Calculated properties

r2SCAN+rVV10 run on S-As-Se glass (28 at.% As and 21 at.% Se, balance S) (remark: a learned potential made the glass) finished: harmonic lattice specific heat C_V at 100 K = 0.274 J/(g K), harmonic lattice specific heat C_V at 150 K = 0.342 J/(g K), harmonic lattice specific heat C_V at 200 K = 0.383 J/(g K), harmonic lattice specific heat C_V at 250 K = 0.407 J/(g K), harmonic lattice specific heat C_V at 300 K = 0.422 J/(g K), harmonic lattice specific heat C_V at 400 K = 0.438 J/(g K)
r2SCAN+rVV10 run on Te-Se-Ge glass (34 at.% Se and 19 at.% Ge, balance Te) (remark: a learned potential made the glass) finished: harmonic lattice specific heat C_V at 500 K = 0.244 J/(g K), harmonic lattice specific heat C_V at 600 K = 0.245 J/(g K)